tetragonal Ba-Ir-Sn compound BaIr2Sn2 (1 0 0) (space group P4/nmm) (9.1 Å thick layer) was studied in PBEsol, where its work function equals 3.70 eV.
A two-dimensional structure of tetragonal Li2HOCl (space group P4mm) (N = 3 layers) was studied in r2SCAN+D3(BJ) (remark: doubtful), where its work function equals 8.91 eV.
The (11-20) surface of SrMgPdAg (space group R3m) (9.2 Å film) was studied in HISS+SOC, where its work function equals 3.37 eV.
rhombohedral Mg-Pd-Sn compound MgPd4Sn2 (0001) (space group R-3m) (7.2 Å thick layer) was studied in r2SCAN, where its work function equals 4.29 eV.
Within HSE06, tetragonal Mo-Cu compound MoCu4 (1 1 0) (space group I4/mmm) (5.4 Å thick layer) is found to have a work function of 4.30 eV.
hexagonal titanium diboride (10-11) (12.1 Å thick layer) was studied in r2SCAN, where its work function equals 4.55 eV. Experimentally, TiB2 (P6/mmm) has a work function of 3.95 eV (Richardson constant 35 A/cm2/K2, thermionic emission).
Within LDA, the (110) surface of Ba2Ir3O8 (space group C2/m) (16.7 Å film) is found to have a work function of 3.47 eV.
Within HSE06, hexagonal Nb4B2SnGe (11-20) (space group P-6m2) (6.5 Å thick layer) is found to have a work function of 3.99 eV.
Within rVV10, a two-dimensional structure of monoclinic HfTi2VSe8 (hafnium titanium vanadium selenide) (space group P2/m) (N = 2 layers) is found to have a work function of 5.58 eV.
Within r2SCAN, a (001)-oriented film of vanadium tetraphosphide (roughly 8 Å in thickness, outermost P sites occupied by As) is found to have a work function of 5.06 eV.
tetragonal V-Ni-Ga compound VNiGa (1 1 0) (space group I4mm) (3.8 Å thick layer) was studied in PBEsol, where its work function equals 4.57 eV.
Within WC, the (11-20) face of rhombohedral AuIn2Sn2Sb (gold indium tin antimonide) (space group R-3m) (10.7 Å thick layer) is found to have a work function of 4.14 eV.